First-principles data

compound & space group & case & theory & remark & equilibrium activation energy of diffusion by Si vacancies, from its most stable site (Co-rich) [eV] & equilibrium activation energy of diffusion by Si vacancies, from its most stable site (Si-rich) [eV] \\
\hline
CoSi2 & Fm-3m & dissolved Al, rich limits set by the pure elements or spontaneous vacancies, ignoring other compounds & optB86b-vdW on r²SCAN geometries & the same calculation in r2SCAN missed its lab check; this route is in doubt & 3.16 & 3.83 \\